Calculated properties

| Crystal | Space group | Functional | Bulk elastic modulus [GPa] |
|---|---|---|---|
| RbCuZrS3 | Cmcm | DFT (r2SCAN) | 44 |
| Ba3Bi2InO9 | P-3m1 | DFT (r2SCAN) | 129 |
| Nb3IrPt2 | P4/mmm | DFT (r2SCAN) | 256 |
| K2Hg3Ge2S8 | C2 | r2SCAN+rVV10 | 25 |